Simulation summary

formula, space group, theory, remark, E_f [eV per atom], expt.
SrLaIr2Ge4, Amm2, HSE06, doubtful: it includes the strain energy of another functional's geometry, -0.79, -
PdZn3, I4/mmm, optB88-vdW, doubtful: it includes the strain energy of another functional's geometry, -0.32, -
CoNiCu2, P-6m2, HSE06, doubtful, 0.01, -
Sc6Sn2N, Fm-3m, r2SCAN, -, -0.92, -
Zr5NbC5, C2/m, r2SCAN, -, -0.93, -
Ca3PdIn3Sn2, P-62m, r2SCAN+D3(BJ)-ATM, -, -0.71, -
Fe5Co2Ni5, C2/m, MACE-MPA-0 (machine-learned potential), -, -0.02, -
Sc3CuAl2, P4/mmm, HSE06, doubtful: it includes the strain energy of another functional's geometry, -0.43, -
UB12, Fm-3m, r2SCAN+rVV10, -, -0.28, formation enthalpy -103.5 kcal/mol (298 K)
beta-TaNO, P21/c, SOGGA, -, -2.03, -
BaSrMgHgN, Pmmm, PBEsol, -, -0.50, -
Na2MnBr2Cl2, Pmm2, SCAN, doubtful: it includes the strain energy of another functional's geometry, -1.76, -